Calculated properties

DFT-LDA predicts that PbSnI4 in P2/m has a directionally averaged hole effective mass (harmonic mean) of 0.661 m_e. revPBE gives the TiSi(010) surface in Cmmm (t_film = 4.1 Å) a surface energy γ of 1.01 J m⁻². vdW-DF-C09 predicts that the ordered Hf0.5Zr0.5O2(110) surface in I41/a (t_film = 7.1 Å) has an electron affinity (EA) of 2.37 eV. r2SCAN meta-GGA gives the Na2CdSi(110) surface in F-43m (t_film = 7.4 Å) a surface energy γ of 0.48 J m⁻². DFT-LDA gives Zn2SnGeO6 in R3 a computed widest DOS gap near the Fermi level EF of 1.296 eV and a computed highest occupied to lowest unoccupied eigenvalue gap of 1.296 eV. PW91 predicts that Hf3CoRu2B3 in Amm2 (remark: doubtful: the average over energy may be far from the value at the Fermi level itself, and can even change the other way) has a DOS near EF (about ±0.4 eV) of 0.313 states/eV per atom. PET-OMat-S (machine-learned potential) gives Na4MoWO8 in F-43m an isotropic aggregate VS of 2.604 km/s and an elastic Debye temperature θD of 357.0 K. GGA-PBEsol predicts that the (11-20) surface of Zn2AsI in P3m1 (8.3 Å film) has a computed lowest direct band-gap energy E_dir of 1.575 eV.